| Crystal | Symmetry | System | Theory | Result |
|---|---|---|---|---|
| CoNiCu2Al4 | P4/mmm, no. 123 | (2+2) SL | GGA-PBE | spin polarization around the Fermi energy -1.45 % |
| cubic Laves phase HfFe2 | - | - | GGA-PBE | spin polarization around the Fermi energy -9.17 %; maximum local spin moment 1.875 μ_B |
| Co2Pt2CuNi | Pmm2, no. 25 | (1+1) SL | LDA (VWN) | spin polarization around the Fermi energy -54.82 %; maximum local spin moment 1.814 μ_B |
| VGeSe4 | P-3m1 | 1 + 1 superlattice | PBE+D3(BJ) | spin polarization around the Fermi energy 40.66 %; maximum local spin moment 1.054 μ_B |